Crystal; Space group; Case; Method; Result
(110) magnesium boron nitride surface; P4/mmm, No. 123; 10.9 Å film; r2SCAN; ionization energy 3.77 eV
(101̄0) Mg₃Y₃CuSi₂ surface; P6̄2m, No. 189; 12.4 Å film; PET-OMAD-S (machine-learned potential); E_surf 1.30 J m-2
Co₇Ge; Pmm2, No. 25; neutral Co-on-Ge antisite defect, 32-atom cell; r2SCAN; "mean radial displacement of the defect's first coordination shell (positive outward) -0.035 Å; largest displacement of a host atom 0.055 Å"
(010) NbCoP surface; Pnma, No. 62; 5.4 Å film; r2SCAN+rVV10; calculated E_gap 0.00 eV
CsLuTe2; R-3m; (11-20) surface, 8.8 Å film; PET-OMAD-S (machine-learned potential); E_surf 0.28 J m-2
(010) Ca₂NiWO₆ surface; P2₁/c, No. 14; 11.0 Å film; r2SCAN; ionization energy 5.39 eV
Y₄PtGa₁₂; Im3̄m, No. 229; In incorporated on the Ga sublattice (12-fold site), 1 in 24; PBEsol; electronic density of states near the Fermi level (within about 0.4 eV) 0.247 states/eV per atom
Cu₂HgSnTe₄; I4̄2m, No. 121; Br incorporated on the Te sublattice, 1 in 16; r2SCAN+D3(BJ); ΔE_sub -0.09 eV